GGA-PBEsol gives a neutral Na interstitial (Naᵢ) in NaSrLaBr₆ (sodium strontium lanthanum bromide) (P3) (27-atom cell, from the pure elements) an E_form of 0.57 eV.
SOGGA predicts that a neutral B interstitial (Bᵢ) in BaRuRhP₂ (barium ruthenium rhodium phosphide) (I-4m2) (25-atom cell, from the pure elements) (remark: doubtful: it includes the strain energy of another functional's geometry) has an E_form of 0.97 eV.
GGA-PBEsol predicts that a neutral Mg interstitial (Mgᵢ) in Mg₄As₃ (magnesium arsenide) (I-43d) (56-atom cell, Mg-rich) has an E_form of 0.55 eV.
r²SCAN predicts that a neutral In-on-P antisite (next to 1 Al, 1 Ga and 2 In) in InGaAlP3 (Pm) (24-atom cell, from the pure elements) (remark: doubtful) has an E_form of 3.22 eV.
SevenNet-0+D3(BJ) (machine-learned potential) gives a neutral Cd vacancy (VCd) (site 1 of 2) in CdZnS₂ (cadmium zinc sulfide) (Pmm2) (24-atom cell, from the pure elements) an E_form of 3.30 eV.
HSE predicts that a neutral Ba antisite on the Ti site (BaTi) in Ba₃Ti₂SnO₉ (barium titanium tin oxide) (Cmm2) (30-atom cell, from the pure elements) has an E_form of 8.87 eV.
GGA-PBEsol gives a neutral Zn vacancy (VZn) (4-fold site) in BaPtZn₃ intermetallic (I4mm) (25-atom cell, from the pure elements) an E_form of 0.84 eV.
GGA-PBEsol predicts that a neutral Pt vacancy (VPt) in Hf₅Pt₃ intermetallic (P6₃/mcm) (32-atom cell, Pt-rich) has an E_form of 4.30 eV.